First-principles data

formula  space group  case  theory  remark  result
single interstitial Ti atom in a-ZrB2  -  starting positions at the largest voids, after relaxation, mean over sites  r²SCAN  this method missed its lab check; a learned potential made the glass; some hops end in hardly any well; single hops understate the barrier to diffusion  minimum single-hop barrier 2.34 eV; solution energy at the easiest hop's saddle against bulk Ti 2.33 eV
gas-phase dissociation Si(OMe)3(dmp) → Si(OMe)2(dmp) + OCH3  -  dmp: 3-dimethylaminopropyl  r2SCAN-D4//ωB97X-D3(BJ)  not checked against measurements  bond dissociation energy at 0 K 4.72 eV
monolayer MoS2  -  one impact of a neutral 25 eV F atom, target at 0 K, bombarded at normal incidence, line of incidence 1.44 and 1.89 Å from two S atoms in the top surface plane, depth zero at the highest host atom, negative on the vacuum side  r2SCAN molecular dynamics  one trajectory, not a mean  projectile kinetic energy at 0.6 fs 25.45 eV; projectile kinetic energy at 4.5 fs 25.67 eV; projectile kinetic energy at 8.4 fs 25.85 eV; projectile kinetic energy at 12.3 fs 25.01 eV; projectile kinetic energy at 16.3 fs 21.14 eV; projectile kinetic energy at 20.8 fs 17.95 eV
indium monophosphide  -  (Be_In + P_In) complex, ground-state configuration in each charge state  DD-r2SCAN  -  acceptor ionization energy (0/-) 1.31 eV; dε(0/-1)/dP, referenced to the VBM 18 meV/GPa; ∂(E_CBM − ε(0/-1))/∂P 70 meV/GPa
ZrO2 in the tetragonal P42/nmc structure with Ga replacing 6.25% of the cations, charge-balanced by vacancies on 1.56% of the O sites  -  lattice-matched to the polar phase's (111) plane under +1% biaxial strain, own minimum-energy orientation, cation disorder from a single Zr30Ga2O63 SQS  r²SCAN  the same calculation in r2SCAN+rVV10 missed its lab check  energy relative to the polar o-phase (Pca2_1) film 3.3 meV per formula unit
amorphous Ga-Zn oxide (Ga:Zn = 1:1)  -  O atom (bonded to 2 Ga and 1 Zn; 3.31 Å from the defect) at an O vacancy holding one H (charge +1; as H on metal; the missing O was bonded to 2 Ga and 1 Zn; nearest metals Ga at 1.5 Å, Ga at 2.1 Å, Zn at 2.3 Å, Ga at 3.3 Å and Ga at 3.4 Å)  HSE06 on r2SCAN geometries  such values missed their lab check; a learned potential made the glass  oxygen-17 quadrupolar coupling C_Q 5.16 MHz
aqueous [Sb(H3SiO4)(OH)2]  -  trigonal pyramidal, singlet, ligand bound by 1 O, protonated at O ×3; ligand, in any protonation state: silicate  ωB97M-V/SMD//B3LYP-D4 with no outer waters  -  Wiberg bond order of the Sb–O bond to the ligand 0.65; antimony–hydroxo Wiberg bond order (WBO) 0.70
a-In–Ga–Zn–O with cation ratio In:Ga:Zn = 3:2:1  -  O atom (bonded to 4 In at 2.10 to 2.33 Å), undefected host, quenched structure no. 6  LAK on r2SCAN geometries  such values missed their lab check; a learned potential made the glass; the sign means little, as η is near 1  oxygen-17 quadrupolar coupling C_Q -1.87 MHz
C on O's site near the interface of amorphous HfO2 on amorphous InGa3Zn2O8  -  1.9 Å into the amorphous InGa3Zn2O8 from interface 1  r²SCAN  one site in one model; one charge is only metastable; includes a wider rearrangement of the stack; the same calculation in HSE06 missed its lab check  thermodynamic charge-state transition energy (+4/+3) measured from the valence band top of amorphous InGa3Zn2O8 3.08 eV; thermodynamic charge-state transition energy (+2/+1) measured from the valence band top of amorphous InGa3Zn2O8 3.84 eV; thermodynamic charge-state transition energy (0/-1) measured from the valence band top of amorphous InGa3Zn2O8 3.29 eV
wurtzite GaN  P63mc  As on N's site next to As on N's site, charge +1, spin 1/2, about Cs symmetry, nucleus: Ga with 4 N at 1.93 to 1.95 Å, 5.05 Å from the atom with the most spin, mean of 2 alike  r2SCAN on HSE06 geometries  -  C_Q(⁶⁹Ga) -5.78 MHz; atomic spin population (Voronoi partitioning) 0.005 electrons
pristine a-InGaZnO4 after substitution of S for 7.7 O/nm²  -  reaction O(surface) + H2S(g) → S(surface) + H2O(g), cell area 1.16 nm²  rev-vdW-DF2//r2SCAN+rVV10  not checked against measurements; a rebuilt layer, which a real surface needn't reach; one patch of a glass that a learned potential made; the slab may be too thin  mean reaction energy between zero coverage and this coverage -1.00 eV; average ΔE of reaction over the coverage range from 6.0 per nm² to the present coverage -0.90 eV
Ti–O bond cleavage in Ti(OH)3-OTi(OH)3 (a cluster model of TiO2) by H3PO4 in aqueous solution  -  1 further explicit water, 1 mol/L etchant, metal-first pathway (the new group binds the metal first)  ωB97M-V/C-PCM//B3LYP-D4  this method missed its lab check; includes the metal's uptake of water; the metal may hold too few waters; forms with a further bridge, which can be much lower, were left out  Gibbs energy ΔG at 25 °C of the third intermediate referenced to the separated reactants (uncleaved bond, new ligand other than water at the metal centre) -16.8 kJ/mol; G_rel of the product complex (25 °C, reference: infinitely separated reactants) 10.1 kJ/mol
beta-Ga2O3  C2/m  Se on O's site, on the O site with 3 Ga neighbours at a mean 1.91 Å, net spin 1 μB at charge +1 and 0 μB at charge 0  r2SCAN + one-dimensional multiphonon theory with HSE06 coupling  one charge is never the lowest (negative U); the host also self-traps holes; such values missed their lab check badly, and real capture can be far faster  direct multiphonon-emission cross section for valence-band hole capture at 300 K, q = 0 8.5e-15 cm²
F* on Al-terminated Al3Ta(110) with I preadsorbed at a coverage of 2.9 nm⁻²  -  A = 1.4 nm²  optB88-vdW//rev-vdW-DF2  the same calculation in rev-vdW-DF2 missed its lab check on clean surfaces  binding energy to the surface (negative if bound) -5.43 eV; change in E_ads with respect to the pristine surface (positive = less strongly bound) 0.16 eV
monoclinic hafnium(IV) oxide  -  (La_Hf + Y_Hf) complex, charge -1, spin 1/2, about C1 symmetry, nucleus: La with 7 O at 2.24 to 2.44 Å, part of the defect, 2.3 Å from the atom with the most spin  r2SCAN on HSE06 geometries  this charge is never the stable one  atomic spin population (Voronoi partitioning) 0.034 electrons
wurtzite ZnO(10-10) fluorinated to 11.9 F/nm²  -  C atom (in C2H6Al; bonded to 3 H and Al, and to Zn of the surface) of reacted AlMe2Cl (split into C2H6Al (on F, O and Zn) and Cl (on Zn)), 0.75 nm⁻² coverage  HSE06 ΔSCF on r2SCAN+rVV10 geometries  not checked against measurements; the surface is metastable, as it has a lower form; other products may be lower  ΔE_B(C 1s) relative to gaseous Me2AlCl (reference C bound to 3 H and Al) 0.37 eV